* Ag2ZnSiS4 in Pc, Al on Si's site, in the growth that favours it most: r2SCAN with HSE06 band edges (remark: further charges may be stable) E_form at the VBM (q = +2) 1.65 eV, E_form at the VBM (q = +1) 1.19 eV, E_form at the VBM (q = 0) 1.37 eV, E_form at the VBM (q = -1) 1.50 eV
* lanthanum dititanate (La₂Ti₂O₇) in #4, Ho_La defect, crystallographic site 2a located at 0.28, 0.1, 0.61: HSE06 emission bandwidth at 300 K for hole capture by a center of charge -1 0.68 eV
* bismuth nickelate (BiNiO₃) in #11, (110) face, top layer O, then Bi₂O, from the bulk band edges: r2SCAN+U E_vac − E_CBM 3.99 eV
* CsBiGeS4 in P21/c, (001) surface, ending in Cs over S: r2SCAN+rVV10 calculated band gap at the surface 2.11 eV